Formula, Symmetry, Case, Functional, Remark, Result
monoclinic zirconium oxide, P2₁/c, "Pd_Zr defect, total spin moment of 1 μB in the -3 charge state and 0 μB in the -4 charge state", HSE06 hybrid DFT, it has rearranged away from the named sites, transition level above valence band (-3/-4) 4.57 eV; transition level below conduction band (-3/-4) 0.72 eV
shorted capacitor of wurtzite Al0.67Sc0.33N (0001) on Pt(111) and under Ti(0001), -, "8 cation planes thick, ordered alloy with zigzag chains of the rarer cation, fcc Pt and hcp Ti strained to fit the film, single domain, polarized toward the top interface", r²SCAN+rVV10, the same calculation in HSE06 missed its lab check; an electrode reconstructed; an interface reacted, electron barrier (interface that the polarization points away from) 1.50 eV; electron barrier (interface that the polarization points toward) 0.88 eV; hole barrier (interface that the polarization points away from) 1.47 eV; hole barrier (interface that the polarization points toward) 2.10 eV
the second intermediate in the aqueous cleavage of the Si-N bond of Si(NHSiH3)2(NH2)-NHSiH3 (a cluster model of silicon nitride) by two HF, -, "3 further explicit waters, etchant at 1 mol/L, its parts already together, associative path; at this point: adduct", ωB97M-V/SMD//B3LYP-D4, -, Si-N Wiberg bond order (bond to the leaving group) 0.53; intrinsic atomic orbital charge on the central Si 1.76 e; intrinsic atomic orbital charge on the leaving N -0.96 e; Si-F Wiberg bond order (new bond) 0.47
wurtzite AlN, P63mc, "Y on Al's site next to a vacancy of N, charge -2, spin 1/2, about Cs symmetry, nucleus: N with 4 Al at 1.86 to 1.99 Å, 3.53 Å from the atom with the most spin, mean of 2 alike", HSE06 hybrid DFT, "the sign means little, as η is near 1", quadrupole coupling eQVzz/h of ¹⁴N -0.27 MHz; field-gradient asymmetry η 0.92
Al₃O₃N in the amorphous state, -, "reaction Al-N + HCl → Al-Cl + H-N of one molecule with one Al-N bond, minimum from a search over such bonds", r²SCAN on r²SCAN+rVV10 geometries, the same calculation in r2SCAN+rVV10 missed its lab check on reaction energies; a learned potential made the glass; the search is unsure in glasses with a metal; includes a lasting rearrangement of the glass, "reaction energy (from the free gas and the empty glass, negative if favourable) 0.23 eV"
clean a-HfO₂ slab, -, "surface Hf atom (bonded to 5 O, and to F of the adsorbate; 1.7 Å below the adsorbate-free surface's top heavy atom) beside reacted HF (split into F (on Hf) and H (on O)), surface concentration Γ = 0.84 nm⁻²", HSE06 ΔSCF on r²SCAN+rVV10 geometries, "its lab check passed, but had no case like this; one small patch, and a learned potential made the glass; other products may be lower; less sure for a transition metal in a compound", core-level Hf 4f7/2 binding-energy shift (relative to the substrate's own line) 0.34 eV
"MgZnO₂:Nb (space group Pmc2₁) with Nb substituting 6.25% of Zn, [Nb_Zn] = 1.3×10²¹ cm⁻³", -, "ordered alloy, neutral dopants in a periodic supercell, undoped r2SCAN lattice parameters, without SOC", LAK on r²SCAN geometries, the same calculation in HSE06 missed its lab check, calculated change in the band gap (undoped host with as many electrons in jellium) -0.011 eV; rise of the absorption edge (undoped host with as many electrons in jellium) 1.085 eV; optical effective mass (undoped host with as many electrons in jellium) 0.504 m_e; unscreened plasma energy (undoped host with as many electrons in jellium) 1.90 eV
amorphous InGaZnO₄ surface carrying 6.9 × 10¹⁴ OH/cm², -, "band of the O-H stretch of hydrogen-bonded OH bonded to two Zn (one mode per cell) at the reacting site before the step O-H* + O-SiH2(NHtBu)* → (O)2SiH2* + tBuNH2 (earlier: SiH2(NHtBu)2 binds at O-H and loses NHtBu as tBuNH2), cell area 1.2 nm²", DFT (PBEsol), "such values missed their lab check in r2SCAN+rVV10; one small patch, and a learned potential made the glass", harmonic wavenumber 3456 cm-1
interstitial O near the interface of SiO2 on Si0.5Ge0.5(001) strained to Si, -, "2.4 Å into the amorphous SiO2 from interface 1, bonded to 2 Si at charge 0, bonded to 2 Si at charge -2", TASK, one site in one model; includes a wider rearrangement of the stack; the defect moves or rebonds away from this site; not converged with the cell's size; its depth differs with its charge; the same calculation in HSE06 missed its lab check, effective correlation energy U (charge -1) -1.07 eV
amorphous Ga-Zn oxide (Ga:Zn = 5:1), -, "O atom (bonded to 1 Ga and 2 Zn; 3.96 Å from the defect) at an O vacancy holding one H (charge +1; as H on metal; the missing O was bonded to 3 Ga; nearest metals Ga at 1.7 Å, Ga at 2.7 Å, Ga at 2.8 Å, Ga at 3.1 Å and Ga at 3.4 Å)", HSE06 on r²SCAN geometries, such values missed their lab check; a learned potential made the glass, quadrupole coupling C_Q of ¹⁷O 5.21 MHz
monoclinic gallia, -, "Au_Ga defect, on Ga bonded to 6 O at 2.00 Å on average, magnetization 0 μB per cell at charge 0 and 1 μB per cell at charge -1", HSE06 hybrid DFT, "such barriers missed their lab check, and real ones can be far lower", classical capture barrier from the configuration-coordinate curves (electron capture at charge 0) 0.03 eV; Marcus capture barrier (electron capture at charge 0) 0.03 eV
single Hf atom on suspended single-layer GaSe with one V_Se in the top face, -, "initial adsorption site, atom arriving from below", r²SCAN+rVV10, this method missed its lab check, height above the sheet's mid-plane -3.90 Å
carbon, Fd3̄m, "(O_C + Sn_C) complex, q = 0, point group Cs", r2SCAN meta-GGA, -, mean distance from O to 2 C neighbours (for the defect's O) 1.395 Å; net spin moment 0 μB
elementary step SiHCl₃* → SiHCl₂* + Cl* on tetragonal MoSi₂(112) (Si termination) with C₆H₆ pre-adsorbed at 1.8 per nm², -, surface cell area 1.65 nm², optB88-vdW//rev-vdW-DF2, the same calculation in rev-vdW-DF2 missed its lab check on clean surfaces' barriers; a lower path may have been missed; the saddle is mainly another motion than the bond's breaking, activation barrier from the adsorbed reactant 0.53 eV; energy of the transition state relative to the gas-phase reactant -0.22 eV
"amorphous multicomponent oxide with In, Ga and Zn cations in a mole ratio of 1:3:6", -, "O atom (bonded to 2 Ga and 1 Zn; 3.42 Å from the defect) at interstitial H (charge +1; as a hydroxyl; nearest metals Zn at 2.3 Å, Zn at 2.4 Å, Zn at 2.8 Å, Zn at 2.9 Å and In at 2.9 Å)", LAK on r²SCAN geometries, such values missed their lab check; a learned potential made the glass, quadrupole coupling C_Q of ¹⁷O 5.37 MHz
non-crystalline In-Ga oxide of metal composition In:Ga = 1:1, -, "O atom (bonded to 2 In and 2 Ga; 3.78 Å from the defect) at interstitial H (charge +1; as a hydroxyl; nearest metals Ga at 2.3 Å, Ga at 2.4 Å, Ga at 2.7 Å, Ga at 2.8 Å and In at 2.9 Å)", r2SCAN meta-GGA, "not checked against measurements; a learned potential made the glass; without the cell's charged background, about 0.2 eV higher per unit of positive charge; with the core hole its sign may differ", initial-state O 1s binding-energy shift (relative to its element's mean in the defect-free film) 1.09 eV; initial-state O 1s binding-energy shift (relative to the same atom without the defect) 0.25 eV
gaseous SbCl3(SMe2), -, name: trichloro(dimethyl sulfide)antimony, B2GP-PLYP-D3(BJ)//ωB97X-D3(BJ), not checked against measurements, vertical ionization energy 8.94 eV; adiabatic ionization energy (the cation is in loosely held pieces) 8.34 eV; vertical electron affinity 0.20 eV; adiabatic electron affinity 1.65 eV; anion vertical detachment energy 3.35 eV
CHCHCH* dissociating to CHCHC* + H* on Al/Cu-terminated θ-CuAl₂(101), -, -, RPBE//rev-vdW-DF2, the surface itself rearranges, activation barrier from the adsorbed reactant 1.44 eV
one Pb adatom on Si(111):F (one F on each surface Si), -, -, HSE06//r²SCAN+rVV10, "the same calculation in r2SCAN+rVV10 missed its lab check on barriers; the adatom is metastable, as it's lower once it enters or rearranges the surface; it may sink or react before it hops; an idealized termination", hopping diffusion barrier in the easiest direction 0.087 eV
non-crystalline In-Ga oxide of metal composition In:Ga = 3:1, -, "In atom (bonded to 6 O; 3.52 Å from the defect) at an O vacancy holding one H (charge +1; as H on metal; the missing O was bonded to 4 In; nearest metals In at 2.2 Å, In at 2.4 Å, In at 2.6 Å, In at 2.7 Å and Ga at 2.9 Å)", HSE06 on r²SCAN geometries, "such values missed their lab check, which had only other elements; a learned potential made the glass", quadrupole coupling C_Q of ¹¹⁵In 179 MHz
5-atom Re cluster on the Ir(111) surface, -, "lowest-energy structure found, unreacted with the surface", RPBE, the same calculation in r2SCAN+rVV10 missed its lab check, binding energy per atom against isolated adatoms (positive if bound) 0.87 eV; energy to detach one atom as an isolated adatom 1.37 eV; energy per atom relative to the bulk metal 1.29 eV; binding energy per atom against free atoms (positive if bound) 5.75 eV; energy to split into adsorbed clusters of 3 and 2 atoms 1.75 eV
reaction Rh(CH2CHCHCH2)(Cp)* + O* → Rh(cyclo[CCHCHCHCH])(CH2CHCHCH2)* + OH* on Rh(211), -, -, harmonic transition-state theory on RPBE//rev-vdW-DF2, "an adsorbate's ring lies on the surface, and has nearly left its metal; DFT didn't follow the whole path", "log10 of the backward rate constant in s⁻¹ (300 °C, per site at unit coverages) -11.1"
"H adsorbed on clean Au(100), coverage 3.0 nm⁻²", -, "reaction 1/2 H2(g) → H(surface), 1.34 nm² surface cell", r²SCAN+rVV10, this method missed its lab check, mean reaction energy (from zero up to this coverage) -0.02 eV; mean reaction energy (from 0.7 per nm² up to this coverage) -0.03 eV
hexagonal lanthanum(III) oxide, P3̄m1, "(Ge_La + Oᵢ) complex, charge 0, spin 1/2, about C1 symmetry, nucleus: O with 4 La at 2.31 to 2.62 Å, part of the defect, 5.65 Å from the atom with the most spin", HSE06 hybrid DFT, this charge is never the stable one, principal ¹⁷O hyperfine value (smallest in size) 0.07 MHz; principal ¹⁷O hyperfine value (middle in size) 0.09 MHz; principal ¹⁷O hyperfine value (largest in size) -0.10 MHz; core-polarization part of the isotropic ¹⁷O hyperfine coupling 0.00 MHz
"amorphous multicomponent oxide with In, Ga and Zn cations in a mole ratio of 1:2:1", -, "O atom (bonded to 1 In, 2 Ga and 1 Zn; 3.87 Å from the defect) at an O vacancy with one H 2.4 Å away (charge -1; as H on metal; the missing O was bonded to 3 Ga; the metals nearest to the vacant site are Ga at 1.4 Å, Zn at 2.0 Å, Ga at 2.3 Å, Zn at 3.0 Å and Ga at 3.2 Å)", r2SCAN meta-GGA, "such values missed their lab check; a learned potential made the glass; metals trap two of the electrons, and in HSE06 such forms are almost never as stable as charge +1", quadrupole coupling C_Q of ¹⁷O 2.61 MHz; field-gradient asymmetry η 0.87
nickel monosilicide, Pnma, "randomly placed Ag atoms on Ni sites, Ni-site fraction 6%, overall site fraction 3.1/100, no phonons, direction-averaged", LDA + Kubo-Greenwood on PBEsol geometries, "the extrapolation to zero broadening is over 20% unsure; may be somewhat high, as the method gives the perfect crystal a resistivity too", residual resistivity 5.4 μΩ cm; residual resistivity per defect concentration 1.7 μΩ cm per % of sites
α-cristobalite SiO2(101) with 4.9 single silanols per nm², -, "band of the torsion of SH bonded to Mo (one mode per cell) at the reacting site after the step O-MoCl4* + H2S → O-MoCl3(SH)* + HCl (earlier: MoCl5 binds at O-H and loses Cl as HCl), 1.6 nm² cell", r²SCAN+rVV10, not checked against measurements; the product may have lower forms, "infrared intensity (per cell, field normal to the surface) 12 km/mol"
"amorphous multicomponent oxide with In, Ga and Zn cations in a mole ratio of 3:1:1", -, "Zn atom (bonded to 5 O; 2.32 Å from the defect) at an O vacancy holding one H (charge +1; as H on metal; the missing O was bonded to 2 In, 1 Ga and 1 Zn; nearest metals Ga at 1.8 Å, Zn at 2.3 Å, In at 2.6 Å, In at 2.9 Å and In at 3.1 Å)", HSE06 on r²SCAN geometries, such values missed their lab check; a learned potential made the glass, quadrupole coupling C_Q of ⁶⁷Zn 17.2 MHz
"hydroxylated anatase TiO2(001), with 4.7 terminal OH per nm²", -, "F atom (bonded to Ti of the surface; one of 2 alike) of reacted XeF2 (split into Xe (with no bond to the surface) and 2 × F (on Ti)), coverage 0.78 per nm²", PBEsol ΔSCF on r²SCAN+rVV10 geometries, "its lab check passed, but had no case like this; the real surface's full reconstruction is left out; other products may be lower", "core-level F 1s binding energy (from the vacuum level of the adsorbate-free surface, calibrated to one measured line) 689.38 eV"
Mo₃Al, Pm3̄n, Cd_Al defect, PBEsol on r²SCAN geometries, not checked against measurements, solution energy (against bulk Cd and bulk Al) 2.19 eV
titanium disilicide, Cmcm, "C trapped at a vacancy of Si, energetically most favorable Si site, C adjacent to 2 Si and 2 Ti, including the cost of creating the vacancy, CH₄ as C source with H₂ as by-product, elemental Si reference", RPBE on rescaled r²SCAN geometries, not checked against measurements, solution energy (without zero-point energy) 3.43 eV; solution energy (with zero-point energy from r2SCAN) 2.85 eV
"clean Y₂O₃(111), bixbyite (D5_3) structure", -, "ligand transfer O* + COF2 → O-COF* + F*, which hands F to a top Y atom (originally bonded to 5 O), 1.94 nm² surface cell", HSE06-D3(BJ)//r²SCAN+rVV10, not checked against measurements, adsorption energy before reaction (negative if bound) -2.24 eV; reaction energy (from the separated reactants to the product) -2.87 eV